Calculated properties

Calculations on a P-on-S substitution (site 1 of 4) in Cd₃Zn₃S₄Se₂ (space group P3m1) (substitution level 1/12) with DFT (PBE) yield a lattice constant a of 4.072 Å, a lattice constant c of 20.23 Å, a mean distance from the doped site to its 4 nearest neighbours of 2.455 Å and a change in volume per atom of 0.033 %.